Computed values

InAuTe2, Te_In^× center in a sheet, 32-site supercell by hybrid DFT (HSE06) => electron affinity χ 4.20 eV
ordered AlP0.8Sb0.2 [I-4], (100) slab, 17.7 Å thick film by DFT (r2SCAN) => electron affinity χ 4.30 eV
MoV2O6 [P42/mnm], (101) slab, 8.1 Å thick film by vdW-DF-cx => electron affinity χ 5.60 eV
Tl2ZrBr6 [R-3], sheet, 3 layers by DFT (LDA) => electron affinity χ 4.35 eV
Fr2Te3 [Cmc21], (110) slab, 6.9 Å thick film by r²SCAN+D4 => electron affinity χ 2.69 eV
ZnSiO3 [R3m], (11-20) surface, 11.0 Å film by DFT-PBEsol => electron affinity χ 4.24 eV
Mo4S5Se2Te [Pm], sheet, 1 layer by r²SCAN+D3(BJ) (remark: doubtful) => electron affinity χ 3.86 eV
HgCs2ClBr3 [Immm], (100) slab, 13.6 Å thick film by PBEsol+D3(BJ) => electron affinity χ 4.15 eV